Relaxed structures from a DFT study of the aqueous cleavage of the Si-O bond of SiF-O at a corner of the prism Si6O9, on the edge between its two triangles, whose other corners bear H (a cluster model of SiO2) by water (helped by H3PO4); 3 further explicit waters

They can include metastable forms and fragments. Learned potentials proposed many of the starting structures.

The reactants' complex (1 F, 16 H, 17 O, 1 P and 6 Si atoms, singlet), relaxed in B3LYP-D4 in a continuum of water:
41
pbc="F F F"
F 2.129 1.988 -0.259
Si 1.777 0.908 0.845
O 0.181 0.88 1.123
Si -0.674 0.597 2.503
O -0.975 -1.005 2.604
Si -0.16 -2.417 2.594
O 0.93 -2.417 3.818
Si 2.503 -1.942 3.9
O 2.555 -0.364 4.317
Si 1.99 1.081 3.806
O 0.351 1.009 3.723
O 2.494 1.307 2.25
O 3.067 -2.096 2.36
Si 2.32 -2.065 0.904
O 0.738 -2.469 1.197
O 2.323 -0.528 0.343
O -1.452 -0.212 -5.09
O -2.168 -0.533 -0.519
P -1.203 -1.039 -1.646
O -0.783 -2.481 -1.151
O -2.067 -1.364 -2.905
O -0.056 -0.132 -1.922
O -1.315 2.459 -4.699
O -2.653 2 -0.495
O -0.507 2.498 -2.083
H -1.915 1.356 2.548
H -1.083 -3.542 2.672
H 3.269 -2.743 4.845
H 2.454 2.148 4.683
H 2.935 -2.958 -0.066
H -1.811 -0.888 -3.785
H -2.131 -0.371 -5.765
H -2.388 0.466 -0.521
H -0.268 -2.496 -0.312
H 0.242 3.02 -1.758
H -0.653 2.877 -5.271
H -1.409 0.777 -4.98
H -1.913 2.343 -1.058
H -3.468 2.234 -0.967
H -0.237 1.545 -2.002
H -0.972 2.571 -3.779

The products' complex (1 F, 16 H, 17 O, 1 P and 6 Si atoms, singlet), relaxed in B3LYP-D4 in a continuum of water:
41
pbc="F F F"
F -3.665 -0.618 1.495
Si -2.076 -0.703 1.501
O -1.62 -2.148 0.883
Si -0.916 -3.494 1.551
O 0.555 -3.679 0.879
Si 2.049 -3.018 0.884
O 2.464 -2.642 2.427
Si 2.325 -1.243 3.282
O 0.877 -1.227 4.036
Si -0.672 -1.72 3.961
O -0.748 -3.147 3.146
O -1.532 -0.659 3.033
O 2.372 -0.043 2.164
Si 2.265 -0.012 0.525
O 1.985 -1.584 0.073
O 0.987 0.917 0.147
O -1.11 4.865 -3.671
O 0.345 1.851 -2.167
P -0.953 1.469 -2.815
O -0.937 0.036 -3.434
O -1.364 2.358 -4.019
O -2.164 1.571 -1.803
O 0.692 4.548 -1.672
O -1.56 0.54 0.618
O -0.297 -1.863 -1.84
H -1.725 -4.686 1.331
H 2.996 -3.947 0.279
H 3.393 -1.105 4.266
H -1.236 -1.826 5.301
H 3.5 0.474 -0.091
H -0.452 4.895 -2.925
H -0.572 0.698 0.534
H 0.819 1.277 -0.784
H -1.918 5.276 -3.324
H -1.295 3.383 -3.882
H 1.596 4.813 -1.901
H -0.946 -1.943 -1.119
H -2.006 1.179 -0.903
H 0.548 -1.696 -1.383
H 0.669 3.571 -1.794
H -0.672 -0.717 -2.789

An intermediate (1 F, 16 H, 17 O, 1 P and 6 Si atoms, singlet), relaxed in B3LYP-D4 in a continuum of water:
41
pbc="F F F"
F -0.553 -3.761 0.514
Si -0.68 -2.07 0.657
O -0.852 -2.206 2.304
Si -0.766 -1.313 3.657
O 0.792 -1.269 4.17
Si 2.252 -0.849 3.573
O 2.23 0.75 3.183
Si 1.867 1.51 1.769
O 0.268 1.852 1.751
Si -1.086 0.916 1.768
O -1.224 0.214 3.248
O -0.877 -0.276 0.683
O 2.197 0.422 0.582
Si 2.273 -1.223 0.582
O 2.5 -1.646 2.158
O 0.886 -1.885 0.056
O 0.784 -2.551 -2.677
O -1.684 1.577 -3.61
P -1.287 0.386 -2.807
O -0.295 0.742 -1.632
O -0.559 -0.639 -3.73
O -2.545 -0.277 -2.155
O -1.223 3.959 -3.015
O -1.969 -2.096 -0.429
O 0.395 3.427 -1.172
H -1.606 -1.845 4.725
H 3.292 -1.145 4.552
H 2.641 2.736 1.609
H -2.237 1.773 1.489
H 3.375 -1.678 -0.261
H 0.343 -3.411 -2.762
H 0.869 -2.397 -1.712
H -1.439 2.974 -3.304
H -0.505 0.33 -0.725
H -0.052 -1.414 -3.283
H -0.778 4.405 -3.759
H -0.532 3.854 -2.232
H -2.18 -2.982 -0.763
H -2.361 -1.01 -1.468
H 0.272 2.454 -1.241
H 0.056 3.664 -0.294

An intermediate (1 F, 16 H, 17 O, 1 P and 6 Si atoms, singlet), relaxed in B3LYP-D4 in a continuum of water:
41
pbc="F F F"
F -2.818 -2.171 1.282
Si -1.502 -1.231 1.225
O -1.214 -1.36 2.898
Si -0.73 -0.411 4.113
O 0.856 -0.696 4.443
Si 2.224 -0.719 3.557
O 2.39 0.742 2.809
Si 1.948 1.29 1.333
O 0.49 2.034 1.433
Si -1.008 1.665 2.024
O -0.85 1.147 3.57
O -1.603 0.417 1.162
O 1.769 -0.058 0.387
Si 1.503 -1.65 0.794
O 2.052 -1.802 2.331
O -0.091 -1.905 0.707
O -0.712 -3.012 -2.475
O -0.086 0.762 -4.273
P 0.094 1.114 -2.771
O 0.574 2.601 -2.828
O 1.309 0.203 -2.318
O -1.1 0.929 -1.896
O -0.678 -1.647 -4.808
O -1.973 -1.163 -0.714
O 0.32 4.043 -0.702
H -1.499 -0.597 5.341
H 3.374 -1.028 4.397
H 2.922 2.211 0.76
H -1.851 2.851 1.921
H 2.213 -2.541 -0.116
H 0.189 -3.2 -2.172
H -1.097 -2.432 -1.786
H -0.346 -0.218 -4.49
H 0.452 3.152 -1.977
H 1.474 0.169 -1.346
H -1.568 -1.725 -5.186
H -0.702 -2.166 -3.957
H -2.925 -1.198 -0.905
H -1.611 -0.336 -1.194
H -0.553 4.465 -0.66
H 0.363 3.472 0.088
